First-principles data

monoclinic ZrO2 (P21/c), Nb on Zr's site next to Sr on Zr's site, charge -2, spin 1/2, about C1 symmetry by r²SCAN on HSE06 geometries => net spin on all the Nb atoms 0.71 electrons, net spin on all the O atoms 0.20 electrons, net spin on all the Sr atoms 0.00 electrons, net spin on all the Zr atoms 0.09 electrons